DFT results

With PET-OMAD-S (machine-learned potential), we obtain for Y on the Ca site (Y_Ca) in CaPt3Sc2 in P4/mmm (substitution level 1/4) a substitution energy of -0.53 eV.